- Sr2Pd6InSi in C2/m: r2SCAN average Bader volume per Sr atom 20.0 Å3, average Bader volume per Pd atom 23.4 Å3, average Bader volume per In atom 22.2 Å3, average Bader volume per Si atom 12.6 Å3
- LiCu(SO4)F in C2/c, no. 15: r²SCAN+U average Bader volume per Li atom 3.3 Å3, average Bader volume per Cu atom 9.7 Å3, average Bader volume per S atom 3.4 Å3, average Bader volume per O atom 14.3 Å3, average Bader volume per F atom 13.5 Å3
- Ba2Sr5Bi3P2 in I4/mmm, no. 139: r²SCAN+rVV10 average Bader volume per Ba atom 35.6 Å3, average Bader volume per Sr atom 22.2 Å3, average Bader volume per Bi atom 72.9 Å3, average Bader volume per P atom 37.1 Å3
- Hg4SiS6 in Cc, no. 9: r2SCAN average Bader volume per Hg atom 23.6 Å3, average Bader volume per Si atom 5.5 Å3, average Bader volume per S atom 27.1 Å3